{"formula": "cubic Ti6Ni7Zn16", "sg": "#225", "xc": "r2SCAN meta-GGA", "first-neighbor distance r(Ni–Zn) [angstrom]": 2.38, "first-neighbor distance r(Ti–Zn) [angstrom]": 2.72}
{"formula": "Ba2HgNpS6", "sg": "P21/c", "xc": "r2SCAN+rVV10", "first-neighbor distance r(Hg–S) [angstrom]": 2.44, "first-neighbor distance r(Np–S) [angstrom]": 2.51, "first-neighbor distance r(Ba–S) [angstrom]": 3.13}
{"formula": "orthorhombic Ba2MnScSe5", "sg": "#36", "xc": "r2SCAN+rVV10", "first-neighbor distance r(Mn–Se) [angstrom]": 2.39, "first-neighbor distance r(Sc–Se) [angstrom]": 2.59, "first-neighbor distance r(Ba–Se) [angstrom]": 3.22}
{"formula": "monoclinic Tl3Sc2PuTe6", "sg": "#12", "xc": "r2SCAN+rVV10", "first-neighbor distance r(Sc–Te) [angstrom]": 2.95, "first-neighbor distance r(Pu–Te) [angstrom]": 3.10, "first-neighbor distance r(Tl–Te) [angstrom]": 3.35}
{"formula": "orthorhombic La3BiO4Se3", "sg": "#38", "xc": "r2SCAN meta-GGA", "first-neighbor distance r(Bi–O) [angstrom]": 2.32, "first-neighbor distance r(La–O) [angstrom]": 2.34, "first-neighbor distance r(Se–Se) [angstrom]": 2.49}
{"formula": "monoclinic La12Co5Al", "sg": "#12", "xc": "r2SCAN meta-GGA", "first-neighbor distance r(La–Co) [angstrom]": 2.42, "first-neighbor distance r(La–Al) [angstrom]": 3.51}
{"formula": "Ca3Co2Te2O12", "sg": "P1", "xc": "r2SCAN+U", "first-neighbor distance r(Co–O) [angstrom]": 1.85, "first-neighbor distance r(Te–O) [angstrom]": 1.88, "first-neighbor distance r(Ca–O) [angstrom]": 2.30}
{"formula": "trigonal ScMg2Zn3", "sg": "#164", "xc": "r2SCAN meta-GGA", "first-neighbor distance r(Sc–Zn) [angstrom]": 2.80, "first-neighbor distance r(Mg–Zn) [angstrom]": 2.81}
{"formula": "NaCeCu2Cl8", "sg": "P-1", "xc": "r2SCAN+U", "first-neighbor distance r(Cu–Cl) [angstrom]": 2.24, "first-neighbor distance r(Ce–Cl) [angstrom]": 2.59, "first-neighbor distance r(Na–Cl) [angstrom]": 2.76}
{"formula": "hexagonal LaMgNi8B2", "sg": "#191", "xc": "r2SCAN meta-GGA", "first-neighbor distance r(Ni–B) [angstrom]": 1.97, "first-neighbor distance r(Ni–Ni) [angstrom]": 2.48, "first-neighbor distance r(Mg–Ni) [angstrom]": 2.83, "first-neighbor distance r(La–Ni) [angstrom]": 2.86}
{"formula": "orthorhombic Cs5SbO", "sg": "#71", "xc": "r2SCAN+rVV10", "first-neighbor distance r(Cs–O) [angstrom]": 2.71, "first-neighbor distance r(Cs–Sb) [angstrom]": 4.01}
{"formula": "monoclinic Cs2Cu2CrTe4", "sg": "#12", "xc": "r2SCAN+rVV10", "first-neighbor distance r(Cu–Te) [angstrom]": 2.60, "first-neighbor distance r(Cr–Te) [angstrom]": 2.78, "first-neighbor distance r(Cs–Te) [angstrom]": 3.73}
{"formula": "rhombohedral K3La3HfSe8", "sg": "#166", "xc": "r2SCAN+rVV10", "first-neighbor distance r(Hf–Se) [angstrom]": 2.72, "first-neighbor distance r(La–Se) [angstrom]": 2.98, "first-neighbor distance r(K–Se) [angstrom]": 3.28}
{"formula": "monoclinic Sr5LaN4", "sg": "#12", "xc": "r2SCAN meta-GGA", "first-neighbor distance r(Sr–N) [angstrom]": 2.51, "first-neighbor distance r(La–N) [angstrom]": 2.66}
{"formula": "hexagonal SrPt4Ga6", "sg": "#187", "xc": "r2SCAN meta-GGA", "first-neighbor distance r(Pt–Ga) [angstrom]": 2.55, "first-neighbor distance r(Sr–Ga) [angstrom]": 3.23}
{"formula": "hexagonal BaAg6Sn4", "sg": "#187", "xc": "r2SCAN meta-GGA", "first-neighbor distance r(Ag–Sn) [angstrom]": 2.81, "first-neighbor distance r(Ba–Sn) [angstrom]": 3.59}